rev-vdW-DF2 on r2SCAN+rVV10 geometries run on Zr (single atom) / free-standing pristine 1L 1T-SnS2 (remark: not checked against measurements; a trap on the path costs more to leave; assumes that the spin changes freely) finished: barrier to pass through the sheet from where it lands = 1.42 eV
DFT-r2SCAN run on Pca2₁ Hf0.5Zr0.5O2 with 6.25% La on cation sites, compensated by vacancies on 1.56% of O sites, zero external stress, single Hf15Zr15La2O63 SQS cell, concerted ferroelectric switching by O migration across the cation layers via Pbcm (remark: the same calculation in r2SCAN+rVV10 missed its lab check; real films switch at far lower fields) finished: intrinsic coercive field from the path's steepest slope (forward) = 17.1 MV/cm, intrinsic coercive field from the path's steepest slope (backward) = 16.6 MV/cm
DFT-r2SCAN run on an O vacancy with added 2 H near the interface of HfO2/SiO2 on Si0.75Ge0.25(001) strained to Si, 0.1 Å into the amorphous SiO2 from interface 1, the upper (001) face of Si0.75Ge0.25 against SiO2 (remark: one site in one model; one charge is only metastable; the passivant doesn't stay bonded at the defect; its depth differs with its charge; the same calculation in HSE06 missed its lab check) finished: transition level above valence band of Si0.75Ge0.25 (+2/+1) = -0.24 eV, transition level above valence band of Si0.75Ge0.25 (+2/0) = -1.52 eV
PBEsol ΔSCF on r2SCAN+rVV10 geometries run on hydroxylated (111)-oriented slab of bixbyite Y2O3 with 3.1 bridged OH groups per nm², C atom (in C6H6N; bonded to H and 2 C; C-C 1.38 to 1.40 Å; one of 2 alike) of the adsorbed product of the step OH* + aniline → NHPh* + H2O, at a coverage of 0.52/nm² (remark: its lab check passed, but had no case like this; the product may have lower forms) finished: core-level C 1s binding energy (from the vacuum level of the adsorbate-free surface, calibrated to one measured line) = 288.94 eV
rev-vdW-DF2 run on NH2 on the Si-terminated tetragonal MoSi2(112) surface at an initial N coverage of 9.7 atoms/nm², in-plane cell area 1.24 nm² (remark: the surface itself rearranges; the layer has a lower arrangement that the search missed; may include a further rebuilding of the surface) finished: shortest bond from adsorbate N to surface Si = 1.70 Å, longest N-H bond length within the adsorbate = 1.02 Å
r2SCAN+rVV10 run on cadmoselite (cadmium(II) selenide), B substitutional on Se (BSe) finished: Bader charge of the B atom (defect charge +3) = 0.54 e, Bader charge of the B atom (defect charge 0) = -0.52 e
DFT-HSE06 run on α-aluminum(III) oxide (No. 167), N–vacancy defect pair (NO–VAl), -1 charge state, S = 1/2, symmetry close to C1 finished: net spin on all the Al atoms = 0.01 electrons, net spin on all the N atoms = 0.84 electrons, net spin on all the O atoms = 0.15 electrons
DFT (LDA) run on 6L MoS2 (AbA/BcB/AbA/BcB/AbA/BcB), sites labeled bottom to top, uppercase for anions and lowercase for cations (remark: not checked against measurements) finished: valence band maximum relative to the vacuum above = -5.441 eV, conduction band minimum relative to the vacuum above = -4.656 eV
transition-state theory on ωB97M-V//r2SCAN+rVV10 run on amorphous SiO2 with 4.1 OH/nm², reaction C3H9Si* + H2 → C3H10Si + H* at a full inhibitor layer of (diethylamino)trimethylsilane (bound by SiMe3(NEt2) + H* → SiC3H9* + C4H11N; 2.8 per nm²), lateral cell area 1.45 nm², under 10 Pa of gas (remark: r2SCAN+rVV10 missed its lab check on layers' densities and losses; one patch of a glass that a learned potential made; the loss may only thin the layer; the slab has a lower form) finished: log10 of the net rate per site in s⁻¹, ignoring competing reactions (150 °C) = -28.4, log10 of the net rate per site in s⁻¹, ignoring competing reactions (250 °C) = -22.4, log10 of the net rate per site in s⁻¹, ignoring competing reactions (350 °C) = -18.3, log10 of the net rate per site in s⁻¹, ignoring competing reactions (450 °C) = -15.4
r2SCAN ΔSCF on r2SCAN+rVV10 geometries run on non-crystalline HfO2 carrying 6.7 fluorine atoms per nm² of surface, surface Hf atom (bonded to 4 O and 2 F; 3.4 Å below the surface's top heavy atom) (remark: its lab check passed, but had no case like this; one small patch, and a learned potential made the glass; the surface is metastable, as it has a lower form; its calibration, in a metal, may not carry over; less sure for a transition metal in a compound) finished: core-level Hf 4f7/2 binding energy (from the vacuum level, calibrated to one measured line) = 22.77 eV
DFT-r2SCAN run on diffusion of the Ni self-interstitial along the Σ3 (111)[1-10] symmetric tilt grain boundary in fluorite NiSi2 (remark: not checked against measurements) finished: segregation energy from the same defect in bulk NiSi2 (negative if bound) = -1.52 eV
DFT-HSE06 run on cation-deficient wurtzite Ga0.75Sc0.25N with 2.08% of cation sites vacant to compensate O on 6.25% of anion sites, fully relaxed Ga35Sc12N45O3 supercell, one special quasi-random structure (remark: not checked against measurements) finished: longitudinal sound speed along c at open circuit = 7.24 km/s
HISS run on regular hafnium-oxygen bond near the interface of amorphous HfO2 on amorphous In2O3, 2.0 Å into the amorphous HfO2 from interface 1, total charge 0, reaction: Hf-O + H2 → Hf-H + H-O (remark: one path at one site in one model; an end point may not be fully relaxed; more than one step, with one saddle converged; the path dips below its end; the products have a lower arrangement; not checked against measurements) finished: reverse barrier = 0.43 eV
ωB97M-V/SMD//B3LYP-D4 run on Si–O bond-breaking reaction of the SiO2 model cluster Si(OSiH3)(OH)2-OSiH3 with HF and HCl in water, associative reaction path, 1 M etchant as a preformed complex, 3 added explicit waters (remark: this method missed its lab check) finished: electronic energy of the reactant complex relative to the separated reactants = -52.4 kJ/mol, electronic energy of the first transition state relative to the separated reactants (Si-F forms and 3 H transfers) = -10.7 kJ/mol, electronic energy of the first intermediate relative to the separated reactants (adduct) = -62.4 kJ/mol, electronic energy of the second transition state relative to the separated reactants (H transfer) = -27.4 kJ/mol, electronic energy of the second intermediate relative to the separated reactants (adduct) = -30.5 kJ/mol, electronic energy of the third transition state relative to the separated reactants (H transfer) = -28.3 kJ/mol
DFT-r2SCAN run on amorphous In-Ga-Zn oxide (In:Ga:Zn = 4:1:1), O atom (bonded to 3 In; 2.25 Å from the defect) at interstitial H (charge -1; as H on metal; nearest metals Zn at 1.6 Å, In at 1.8 Å, In at 3.0 Å, Ga at 3.2 Å and In at 3.2 Å) (remark: not checked against measurements; a learned potential made the glass; usually not the lowest form at this charge; without the cell's charged background, about 0.2 eV higher per unit of positive charge; with the core hole its sign may differ) finished: initial-state O 1s binding-energy shift (relative to its element's mean in the defect-free film) = -0.95 eV, initial-state O 1s binding-energy shift (relative to the same atom without the defect) = -0.16 eV
rev-vdW-DF2 run on cleavage of adsorbed SiHBr into adsorbed SiH and one Br adatom on the Si-terminated (021) face of TiSi2 in the C49 structure (lattice constants ordered a < c < b) finished: Si-Br distance in the transition state (breaking bond) = 2.67 Å, magnitude of the transition state's imaginary frequency (rigid slab) = 54 cm-1, net Bader charge on the adsorbate in the transition state = -0.37 e, zero-point correction to the forward barrier = -0.03 eV